DFT results

crystal	symmetry	case	method	remark	result
β-Si3N4	-	Ti substitutional on Si, charge -2, spin 1, about Cs symmetry, nucleus: Ti with 5 N at 1.96 to 2.67 Å, part of the defect and with the most spin	DD-PBE0 on HSE06 geometries	-	net spin on the atom (in its Voronoi cell) 1.469 electrons
Si-I	-	W at a substitutional site, charge 0, spin 1, about Td symmetry, nucleus: Si with 4 Si at 2.36 Å, 3.88 Å from the atom with the most spin, mean of 12 alike	HSE06	-	net spin on the atom (in its Voronoi cell) 0.017 electrons; net s spin on the atom (in its PAW sphere) 0.004 electrons; net p spin on the atom (in its PAW sphere) 0.006 electrons
4H-SiC	P63mc	Si-on-C antisite defect, 4H polytype, charge +1, spin 1/2, on the quasi-cubic site of C, about C1 symmetry, nucleus: Si with 4 C at 1.88 to 1.91 Å, 4.8 Å from the atom with the most spin	HSE06	-	net spin on the atom (in its Voronoi cell) 0.016 electrons; net s spin on the atom (in its PAW sphere) -0.001 electrons; net p spin on the atom (in its PAW sphere) 0.009 electrons; net d spin on the atom (in its PAW sphere) 0.007 electrons
m-HfO2	-	interstitial Cu, charge 0, spin 1/2, about C1 symmetry, nucleus: Hf with 7 O at 2.04 to 2.29 Å, 4.29 Å from the atom with the most spin	DD-PBE0 on HSE06 geometries	this charge is never the stable one	net spin on the atom (in its Voronoi cell) 0.019 electrons